Computed values

Al0.67Sc0.33N, layered hexagonal, buckling suppressed by constraint, B dopant on 16.7% of cation sites, pinned to the wurtzite polymorph's (0001) surface mesh, biaxial in-plane strain of -1%, cation disorder from a single Al24Sc16B8N48 SQS; HSE06 on r²SCAN+rVV10 geometries (remark: this method missed its lab check); calculated electronic band gap (counting any defect levels) 2.67 eV
P42/nmc tetragonal modification of ZrO2, lattice-matched to the polar phase's (101) plane under 0% biaxial strain, in its own preferred orientation by energy; HSE06 on r²SCAN+rVV10 geometries (remark: not checked against measurements); calculated electronic band gap 5.72 eV
AlN, layered hexagonal, buckling suppressed by constraint, Dy dopant on 8.33% of cation sites, cell and ions relaxed to zero stress, single Al44Dy4N48 SQS cell; DFT (LDA) (remark: the same calculation in HSE06 missed its lab check; 4f levels left out); calculated electronic band gap (counting any defect levels) 2.81 eV
hexagonal Al0.75Sc0.25N (layered, basal planes fixed flat) with 18.8% Ca cation-site occupancy and a compensating N-site vacancy fraction of 6.25%, cell and ions relaxed to zero stress, single Al27Sc12Ca9N45 SQS cell; HSE06 on r²SCAN+rVV10 geometries (remark: this method missed its lab check); calculated electronic band gap (counting any defect levels) 1.82 eV
rutile TiO2/SnO2 (100) superlattice, 3/1 cation-layer period, stress-free, P2 symmetry; r²SCAN+rVV10 (remark: not checked against measurements); calculated electronic band gap 2.30 eV
magnesium-doped Hf0.5Zr0.5O2, monoclinic P21/c polymorph, 6.25% cation-site substitution, 3.12% of O sites vacant as compensation, Hf15Zr15Mg2O62 SQS supercell, one configuration, matched to the polar phase's (001) plane at -2% biaxial strain, own lowest-energy orientation; HSE06 on r²SCAN+rVV10 geometries (remark: not checked against measurements); calculated electronic band gap (counting any defect levels) 5.42 eV
orthorhombic HfO2 (Pbcn, nonpolar) with cation substitution levels of 6.25% Y and 6.25% Sc and a compensating O-site vacancy fraction of 3.12%, cell and ions relaxed to zero stress, single Hf28Y2Sc2O62 SQS cell; HSE06 on r²SCAN+rVV10 geometries (remark: not checked against measurements); calculated electronic band gap (counting any defect levels) 5.59 eV
the 180° domain wall on (21-30) in wurtzite AlP, an IDB* with a kink every 2½ cells, whose step moves those kinks; r²SCAN+rVV10 (remark: not checked against measurements; small changes of the gap are unreliable); calculated electronic band gap (of a single domain, on the supercell's k-mesh) 2.26 eV; calculated electronic band gap (with the walls, on the supercell's k-mesh) 2.25 eV; ΔE_VBM relative to a single domain 0.01 eV; conduction band edge relative to a single domain's 0.01 eV
polar Pca2₁ ZrO2 containing Sr on 3.12% of cation sites together with compensating O-site vacancies on 1.56% of O sites, Zr31SrO63 SQS supercell, one configuration, matched to the polar phase's (111) plane at +3% biaxial strain, own lowest-energy orientation; HSE06 on r²SCAN+rVV10 geometries (remark: not checked against measurements); calculated electronic band gap (counting any defect levels) 5.13 eV
Mg-doped wurtzite ZnO with Mg on 16.7% of cation sites, film orientation (0001), -3% biaxial strain, Zn40Mg8O48 simulation cell, one quasi-random structure; DFT-r2SCAN (remark: the same calculation in HSE06 missed its lab check); calculated electronic band gap (counting any defect levels) 1.63 eV
tetragonal (P42/nmc) ZrO2 with Sr on 6.25% of the cation sites and compensating vacancies on 3.12% of the O sites, clamped to the polar phase's (111) plane at +2% biaxial strain, in its own lowest orientation, one quasi-random Zr30Sr2O62 cell; r²SCAN+rVV10 (remark: not checked against measurements; the tetragonal cell is distorted, and is tetragonal only on average); calculated electronic band gap (counting any defect levels) 4.37 eV
wurtzite AlN with Gd on 8.33% of the cation sites, (0001) film at -1% biaxial strain, one quasi-random Al44Gd4N48 cell, uniform polarization reversal through the layered hexagonal structure; HSE06 on r²SCAN+rVV10 geometries (remark: 4f levels left out); calculated electronic band gap (at the transition state) 3.66 eV
monolayer of BN atop a polar Al2Se3 monolayer isostructural with α-In2Se3, √7×√7 on √3×√3 cells, rotated by 11°, the polar layer strained to fit, the polar layer's dipole towards BN, which lies on its fourfold side; HSE06 on r²SCAN+rVV10 geometries (remark: not checked against measurements); calculated electronic band gap 2.47 eV
wurtzite AlN with Sc on 25% of the cation sites, (0001) film at 0% biaxial strain, one quasi-random Al36Sc12N48 cell, lowest unconstrained path found for polarization reversal in 48 formula units; HSE06 on r²SCAN+rVV10 geometries; calculated electronic band gap (at the transition state) 4.18 eV
Cr-doped wurtzite AlN with Cr on 8.33% of cation sites, cell and ions relaxed to zero stress, single Al44Cr4N48 SQS cell; HSE06 on r²SCAN+rVV10 geometries (remark: this method missed its lab check); calculated electronic band gap (counting any defect levels) 2.24 eV
wurtzite-type AlN with lanthanum on 25% of the cation sites, segregated to every second (0001) plane, σ = 0, Al36La12N48 supercell; HSE06 on r²SCAN+rVV10 geometries (remark: this method missed its lab check); calculated electronic band gap (counting any defect levels) 2.69 eV
Y-doped wurtzite Al0.75Sc0.25N with Y on 16.7% of cation sites, film orientation (0001), 0% biaxial strain, Al28Sc12Y8N48 simulation cell, one quasi-random structure; HSE06 on r²SCAN+rVV10 geometries (remark: this method missed its lab check); calculated electronic band gap (counting any defect levels) 4.17 eV
aluminum-doped TiO2 anatase with interstitial hydrogen (1 Al in place of Ti and 1 H_int in 16 formula units), minimum-energy configuration among those examined, symmetry P1, at zero applied stress; DD-PBE0 on r²SCAN+rVV10 geometries (remark: not checked against measurements); calculated electronic band gap 3.58 eV
single-layer SnSe with the SnS-type structure, biaxial strain: -2%, starting geometry for relaxation: polar; r²SCAN+rVV10 (remark: not checked against measurements); calculated electronic band gap 1.22 eV
zinc blende Al0.67Sc0.33N with Be on 12.5% of the cation sites and compensating vacancies on 4.17% of the N sites, stress-free, one quasi-random Al26Sc16Be6N46 cell; DFT-r2SCAN (remark: the same calculation in HSE06 missed its lab check); calculated electronic band gap (counting any defect levels) 2.04 eV
cobalt-doped Hf0.5Zr0.5O2, monoclinic P21/c polymorph, 6.25% cation-site substitution, 3.12% of O sites vacant as compensation, cell and ions relaxed to zero stress, single Hf15Zr15Co2O62 SQS cell; DFT-PBEsol (remark: not checked against measurements); calculated electronic band gap (counting any defect levels) 0.86 eV
brookite cell of 8 TiO2 units with hafnium on 3 of its titanium sites, one SQS supercell relaxed to zero stress, P1 symmetry; HSE06 on r²SCAN+rVV10 geometries (remark: not checked against measurements; the brookite cell's phonons weren't tested); calculated electronic band gap 4.25 eV
Nd-doped wurtzite AlN with Nd on 25% of cation sites, cell and ions relaxed to zero stress, single Al36Nd12N48 SQS cell; HSE06 on r²SCAN+rVV10 geometries (remark: this method missed its lab check; 4f levels left out); calculated electronic band gap (counting any defect levels) 3.45 eV
polar orthorhombic (Pca21) Hf0.5Zr0.5O2 with Sc on 3.12% of the cation sites and Ta on 3.12% of the cation sites, stress-free, one quasi-random Hf15Zr15ScTaO64 cell; HSE06 on r²SCAN+rVV10 geometries (remark: not checked against measurements); calculated electronic band gap (counting any defect levels) 5.33 eV
wurtzite AlN co-doped with Sr (8.33% of cation sites) and Ti (8.33% of cation sites), cell and ions relaxed to zero stress, single Al40Sr4Ti4N48 SQS cell; DFT-HSE06 (remark: this method missed its lab check); calculated electronic band gap (counting any defect levels) 2.92 eV
wurtzite GaN co-doped with Ca (25% of cation sites) and Zr (25% of cation sites), zero external stress, single Ga24Ca12Zr12N48 SQS cell, concerted ferroelectric switching via layered hexagonal geometry; HSE06 on r²SCAN+rVV10 geometries; calculated electronic band gap (at the transition state) 2.15 eV
tetragonal (P42/nmc) Hf0.5Zr0.5O2 with Sr on 6.25% of the cation sites and compensating vacancies on 3.12% of the O sites, clamped to the polar phase's (001) plane at -2% biaxial strain, in its own lowest orientation, one quasi-random Hf15Zr15Sr2O62 cell; HSE06 on r²SCAN+rVV10 geometries (remark: not checked against measurements; the tetragonal cell is distorted, and is tetragonal only on average); calculated electronic band gap (counting any defect levels) 5.51 eV
Ruddlesden–Popper (RP) compound Sr5Ti4O13, (001) film at +0.5% biaxial strain, space group Ccc2; DD-PBE0 on r²SCAN+rVV10 geometries (remark: not checked against measurements; its symmetry isn't settled); calculated electronic band gap 3.37 eV
strontium-doped HfO2, monoclinic P21/c polymorph, 6.25% cation-site substitution, 3.12% of O sites vacant as compensation, cell and ions relaxed to zero stress, single Hf30Sr2O62 SQS cell; DFT (LDA) (remark: not checked against measurements); calculated electronic band gap (counting any defect levels) 3.43 eV
AlN, layered hexagonal, buckling suppressed by constraint, Gd dopant on 16.7% of cation sites, pinned to the wurtzite polymorph's (0001) surface mesh, biaxial in-plane strain of -3%, cation disorder from a single Al40Gd8N48 SQS; HSE06 on r²SCAN+rVV10 geometries (remark: this method missed its lab check; 4f levels left out); calculated electronic band gap (counting any defect levels) 2.63 eV
Be-substituted rocksalt MgO (6 Be_Mg per 16-f.u. cell), one SQS supercell relaxed to zero stress, P1 symmetry; HSE06 on r²SCAN+rVV10 geometries (remark: not checked against measurements; the rock-salt cell is probably only metastable; the rock-salt cell is far from its ideal form); calculated electronic band gap 5.98 eV
anatase TiO2 with 2 Y for Ti and 2 interstitial H in 8 formula units, lowest arrangement found, stress-free, space group P1; HSE06 on r²SCAN+rVV10 geometries (remark: not checked against measurements; the anatase cell is partly reconstructed); calculated electronic band gap 4.20 eV